DFT results

orthorhombic LaPd2Rh2Hg (space group Imm2) by revTPSS -> volume 17.8 Å³ per atom
Sc3Ir2Zn (space group P4/mmm) by HSE12 -> calculated band gap 0.00 eV